amorphous InGaZnO4 of low density (4.75 g/cm³), Ga atom (bonded to 4 O; 3.25 Å from the defect) at an O vacancy holding one H (charge +1; as H on metal; the missing O was bonded to 2 In and 1 Ga; nearest metals Ga at 1.8 Å, In at 2.3 Å, In at 2.4 Å, Ga at 3.3 Å and Zn at 3.4 Å) by DFT-r2SCAN (remark: not checked against measurements; a learned potential made the glass; without the cell's charged background, about 0.2 eV higher per unit of positive charge; with the core hole its sign may differ) -> initial-state gallium 1s core-electron binding energy minus its mean value in the film without defects 0.33 eV, defect-induced initial-state shift in the Ga 1s binding energy of the same atom 0.43 eV
Sn-substituted InGaZnO4 (R3m, 25% of the In sublattice, 3.1×10²¹ cm⁻³), Ga and Zn on separate crystal planes, periodically arranged neutral dopants, cell fixed to the undoped r2SCAN one, spin-orbit interaction omitted by TASK on r²SCAN geometries (remark: the same calculation in HSE06 missed its lab check) -> calculated dopant-induced band-gap change ΔEg between host-derived band edges -0.390 eV
unsupported (110) nanosheet of 10 cation layers taken from cubic rock-salt MgO (Fm-3m), 2 by 2 cell, each surface having taken up 2 NH3 for every 50 Å² by LDA on r²SCAN+rVV10 geometries (remark: not checked against measurements) -> surface energy σ (mean of both faces, relative to the crystal and free NH3 at 0 K) 1.18 J m-2, energy relative to the bulk rock salt (Fm-3m) phase and free NH3 at 0 K 183.0 meV per cation, [E(slab + n NH3) − E(bare slab) − n E(NH3)]/n -2.117 eV
gas-phase reaction Y(OMe)3 + H2O → Y(OH)(OMe)2 + MeOH by CCSD(T)//PBE0-D3(BJ) (remark: not checked against measurements) -> reaction enthalpy at 298 K 6.5 kJ/mol
amorphous oxide with a metal composition of In:Ga:Zn = 1:2:1, O atom (bonded to 1 In, 1 Ga and 1 Zn; 2.84 Å from the defect) at an O vacancy (charge +2; the missing O was bonded to 3 Ga; nearest metals Ga at 2.5 Å, Ga at 2.6 Å, Ga at 2.8 Å, Zn at 3.5 Å and Ga at 3.6 Å) by LAK on r²SCAN geometries (remark: such values missed their lab check; a learned potential made the glass; includes a lasting rearrangement of the glass) -> ¹⁷O quadrupole coupling C_Q (eQV_zz/h) -4.35 MHz
fcc iridium (110) surface with 15.1 oxygen atoms per square nanometer, deposited at random sites and annealed, mean over 2 configurations, 125 Å² surface unit cell by DFT-r2SCAN (remark: not checked against measurements) -> fraction of reflected electrons with conserved in-plane wavevector 0.23, fraction of electron reflection that is interband 0.51
shorted metal-ferroelectric-metal structure of Pca2_1 HfO2(001) with Ti(0001) as top and bottom electrodes, 8 cation layers thick, hcp Ti strained to match the film, abrupt interfaces, single domain, polarization relative to cubic fluorite by PBEsol with a finer k-mesh on r²SCAN+rVV10 geometries (remark: the same calculation in r2SCAN+rVV10 missed its lab check; includes any change in the interface's bonding) -> ΔφBn on switching P from pointing toward the electrode to pointing away from it 0.26 eV
gas-phase dissociation c-C6H12 → C6H11 (SMILES [CH]1CCCCC1) + H, parent molecule: cyclohexane by PBE0-D3(BJ)//ωB97X-D3(BJ) (remark: not checked against measurements) -> bond dissociation energy (BDE) at 0 K 4.00 eV